We ran PBEsol+DMFT on W incorporated on the vanadium sublattice (W_V) in MgVO3 in Cmcm, No. 63 (1 of 8 replaced) and found that its maximum long-time d-shell magnetic moment in the paramagnetic phase is 1.030 μB and its max. d-shell μ_inst is 1.595 μB.
When the (11-20) surface of LiSbO3 in R-3c (7.8 Å film) is calculated with HISS, the ionization potential is 9.3 eV.
When Zn incorporated on the Ga sublattice (Zn_Ga) (next to 1 Fe and 10 Ga) in MnFeGa12 in Amm2, No. 38 (1 of 24 replaced) is calculated with DFT-HSE06 (remark: doubtful: the cells may differ in a second way, such as a distortion that only some of them made, so their differences needn't come from the stated change), the DOS within ~0.4 eV of EF is 0.208 states/eV per atom.
When the neutral S vacancy (V_S) in Y6As3TeS2 in C2/m, No. 12 (36-site supercell, all Δμ = 0 relative to the elemental phases) is calculated with r2SCAN+SOC (remark: doubtful: it includes the strain energy of another functional's geometry), the E_form is 4.9 eV.
When Ge substituting for Al (site 2 of 2) in AgCu15Al4 in P4/mmm (25% Ge) is calculated with DFT-r2SCAN, the DOS within ~0.4 eV of EF is 0.282 states/eV per atom.
We ran PET-OMat-S (machine-learned potential) on Nb incorporated on the Hf sublattice (Nb_Hf) in YHfIr2 in P4/mmm, No. 123 (1 of 8 replaced) and found that its substitutional energy is 1.5 eV.
When the (10-10) surface of RbTlI2 in R-3m (4.3 Å film) is calculated with N12-SX, the ionization potential is 5.6 eV.
We ran EAM (force field) on CoNi4 (100) in I4/m, No. 87 (8.2-Å-thick slab) and found that its surface formation energy is 2.5 J m⁻².
When a 2D sheet of Mn2GeBr6 in C2/m, No. 12 (2 layers thick) is calculated with DFT-HSE06, the calculated band-gap energy is 3.7 eV.
When HgPb2Br4 (001) in C2/m, No. 12 (7.2-Å-thick slab) is calculated with HSE12s, the ionization potential is 6.7 eV.
We ran TM on a 2D sheet of TiCr3Te8 in R-3m, No. 166 (2 layers thick) and found that its net spin moment is 0.6 μ_B/atom.
When the neutral O vacancy (V_O) (next to 3 Si) in ZrSi3O8 in Cmmm, No. 65 (simulation box of 24 atoms) is calculated with GW (G₀W₀@HSE06) (remark: doubtful), the calculated largest spacing between adjacent energy levels near the Fermi level is 3.219 eV.
When a (100) thin film of Ta4WC5 (≈14-Å-thick layer, film plane {211} in the underlying cubic frame, outermost Ta exchanged for Nb) is calculated with HISS, the work function φ is 3.9 eV.
When Ti2Ta2NbRu5 in P4/mmm, No. 123 is calculated with MACE-MPA-0 (machine-learned potential) (remark: without LO-TO splitting), the highest phonon wavenumber at q = 0 (without LO–TO splitting) is 315 cm^-1.
When La2Pd3AgP4 in P-4m2 is calculated with DFT-HSE06, the DOS within ~0.4 eV of EF is 0.252 states/eV per atom.
When Al substituting for Sn (site 1 of 3) in La2Pd3ZnSn4 in C222 (1 in 12) is calculated with SG4, the substitutional energy is -0.1 eV.